{"compound": "W at the (11-21)[1-100] symmetric tilt grain boundary in hcp Ru", "system": "one solute atom per 0.84 nm²", "method": "DFT (r2SCAN)", "remark": "this method missed its lab check", "E_seg,min (from a bulk Ru substitutional site, negative if bound) [eV]": -0.17}